Calculated properties

gas-phase reaction Ir(EtCp)(CO)2 + NH3 → Ir(NH2)(CO)2 + EtCpH by transition-state theory on ωB97M(2)//PBE0-D3(BJ) (remark: not checked against measurements; the saddle lies below the separated products; the barrier from the reactants' complex may be much higher) → log10 of the pseudo-first-order rate coefficient (s⁻¹) at 200 °C under 100 Pa of the co-reactant -12.5, log10 of the pseudo-first-order rate coefficient (s⁻¹) at 300 °C under 100 Pa of the co-reactant -10.0, log10 of the pseudo-first-order rate coefficient (s⁻¹) at 400 °C under 100 Pa of the co-reactant -8.2
gas-phase reaction VMe4 + H2O → VMe3(OH) + CH4 by transition-state theory on ωB97M(2)//PBE0-D3(BJ) (remark: not checked against measurements; the barrier from the reactants' complex may be much higher) → log10 of the pseudo-first-order rate coefficient (s⁻¹) at 200 °C under 100 Pa of the co-reactant -0.8, log10 of the pseudo-first-order rate coefficient (s⁻¹) at 300 °C under 100 Pa of the co-reactant -0.3, log10 of the pseudo-first-order rate coefficient (s⁻¹) at 400 °C under 100 Pa of the co-reactant 0.1
gas-phase reaction InEt2(hmds) + HF → InEtF(hmds) + C2H6, hmds: bis(trimethylsilyl)amido by transition-state theory on ωB97M(2)//PBE0-D3(BJ) (remark: not checked against measurements; the barrier from the reactants' complex may be much higher) → log10 of the pseudo-first-order rate coefficient (s⁻¹) at 200 °C under 100 Pa of the co-reactant 0.1, log10 of the pseudo-first-order rate coefficient (s⁻¹) at 300 °C under 100 Pa of the co-reactant 0.5, log10 of the pseudo-first-order rate coefficient (s⁻¹) at 400 °C under 100 Pa of the co-reactant 0.8
gas-phase reaction TiCp(OMe)3 + H2 → TiCpH(OMe)2 + MeOH by transition-state theory on r²SCAN-D4//PBE0-D3(BJ) (remark: not checked against measurements) → log10 of the pseudo-first-order rate coefficient (s⁻¹) at 200 °C under 100 Pa of the co-reactant -12.0, log10 of the pseudo-first-order rate coefficient (s⁻¹) at 300 °C under 100 Pa of the co-reactant -9.3, log10 of the pseudo-first-order rate coefficient (s⁻¹) at 400 °C under 100 Pa of the co-reactant -7.4
the gas-phase reaction GeI4 + H2S → GeI3(SH) + HI by transition-state theory on ωB97M(2)//PBE0-D3(BJ) (remark: not checked against measurements; the barrier from the reactants' complex may be much higher) → log10 of the pseudo-first-order rate coefficient (s⁻¹) at 200 °C under 100 Pa of the co-reactant -12.5, log10 of the pseudo-first-order rate coefficient (s⁻¹) at 300 °C under 100 Pa of the co-reactant -9.8, log10 of the pseudo-first-order rate coefficient (s⁻¹) at 400 °C under 100 Pa of the co-reactant -7.8
gas-phase reaction CrCp2 + H2O → CrCp(OH) + CpH by transition-state theory on CCSD(T)//PBE0-D3(BJ) (remark: not checked against measurements; a ground state's spin is unsure; the program warned about an electronic state; the products need a change of spin; the barrier from the reactants' complex may be much higher) → log10 of the pseudo-first-order rate coefficient (s⁻¹) at 200 °C under 100 Pa of the co-reactant -8.0, log10 of the pseudo-first-order rate coefficient (s⁻¹) at 300 °C under 100 Pa of the co-reactant -6.2, log10 of the pseudo-first-order rate coefficient (s⁻¹) at 400 °C under 100 Pa of the co-reactant -4.9
the gas-phase reaction WO2F2 + SiH4 → WO2HF + SiH3F by transition-state theory on ωB97M(2)//PBE0-D3(BJ) (remark: not checked against measurements) → log10 of the pseudo-first-order rate coefficient (s⁻¹) at 200 °C under 100 Pa of the co-reactant -3.9, log10 of the pseudo-first-order rate coefficient (s⁻¹) at 300 °C under 100 Pa of the co-reactant -2.8, log10 of the pseudo-first-order rate coefficient (s⁻¹) at 400 °C under 100 Pa of the co-reactant -1.9
gas-phase reaction WCl6 + NH3 → WCl5(NH2) + HCl by transition-state theory on ωB97M(2)//PBE0-D3(BJ) (remark: not checked against measurements; the barrier from the reactants' complex may be much higher) → log10 of the pseudo-first-order rate coefficient (s⁻¹) at 200 °C under 100 Pa of the co-reactant -5.5, log10 of the pseudo-first-order rate coefficient (s⁻¹) at 300 °C under 100 Pa of the co-reactant -4.0, log10 of the pseudo-first-order rate coefficient (s⁻¹) at 400 °C under 100 Pa of the co-reactant -3.0
gas-phase reaction Ti(OiPr)4 + H2S → Ti(OiPr)3(SH) + iPrOH by transition-state theory on ωB97M(2)//PBE0-D3(BJ) (remark: not checked against measurements; the saddle lies below the separated products; the barrier from the reactants' complex may be much higher) → log10 of the pseudo-first-order rate coefficient (s⁻¹) at 200 °C under 100 Pa of the co-reactant -1.8, log10 of the pseudo-first-order rate coefficient (s⁻¹) at 300 °C under 100 Pa of the co-reactant -1.1, log10 of the pseudo-first-order rate coefficient (s⁻¹) at 400 °C under 100 Pa of the co-reactant -0.7
gas-phase reaction SrCp2 + HF → SrCpF + CpH by transition-state theory on ωB97M-V//PBE0-D3(BJ) (remark: not checked against measurements; the saddle lies below the separated products; the reactants first form a complex; the barrier from the reactants' complex may be much higher) → log10 of the pseudo-first-order rate coefficient (s⁻¹) at 200 °C under 100 Pa of the co-reactant 6.9, log10 of the pseudo-first-order rate coefficient (s⁻¹) at 300 °C under 100 Pa of the co-reactant 6.2, log10 of the pseudo-first-order rate coefficient (s⁻¹) at 400 °C under 100 Pa of the co-reactant 5.8
the gas-phase reaction NbF5 + H2O → NbF4(OH) + HF by transition-state theory on ωB97M-V//PBE0-D3(BJ) (remark: not checked against measurements; the saddle lies below the separated products; the barrier from the reactants' complex may be much higher) → log10 of the pseudo-first-order rate coefficient (s⁻¹) at 200 °C under 100 Pa of the co-reactant 1.5, log10 of the pseudo-first-order rate coefficient (s⁻¹) at 300 °C under 100 Pa of the co-reactant 1.7, log10 of the pseudo-first-order rate coefficient (s⁻¹) at 400 °C under 100 Pa of the co-reactant 1.9
gas-phase reaction Si(NEtMe)4 + NH3 → Si(NH2)(NEtMe)3 + HNEtMe by transition-state theory on ωB97M(2)//PBE0-D3(BJ) (remark: not checked against measurements; the barrier from the reactants' complex may be much higher) → log10 of the pseudo-first-order rate coefficient (s⁻¹) at 200 °C under 100 Pa of the co-reactant -17.6, log10 of the pseudo-first-order rate coefficient (s⁻¹) at 300 °C under 100 Pa of the co-reactant -14.3, log10 of the pseudo-first-order rate coefficient (s⁻¹) at 400 °C under 100 Pa of the co-reactant -11.9